r2SCAN predicts that brownmillerite barium indate has an average linear thermal expansion coefficient at 1000 K of 11.3 ×10⁻⁶ K⁻¹.